Within r2SCAN, an O atom (bonded to 2 Ga and 2 Zn at 1.88 to 2.35 Å) in amorphous InGaZnO4 of low density (4.75 g/cm³) (defect-free, quenched sample 8) (remark: such values missed their lab check; a learned potential made the glass; the sign means little, as η is near 1) is found to have a quadrupole coupling C_Q of ¹⁷O of 3.51 MHz and a field-gradient asymmetry η of 0.92.

Within LAK on r²SCAN geometries, an O atom (bonded to 1 In and 3 Zn; 3.47 Å from the defect) at an O vacancy (charge 0; the missing O was bonded to 2 In and 2 Zn; nearest metals Zn at 1.6 Å, In at 2.0 Å, Zn at 2.2 Å, In at 2.6 Å and Zn at 2.7 Å) in amorphous In-Zn-O with In:Zn = 1:3 (remark: such values missed their lab check; a learned potential made the glass; it may ionize in a larger cell) is found to have a quadrupole coupling C_Q of ¹⁷O of -1.54 MHz.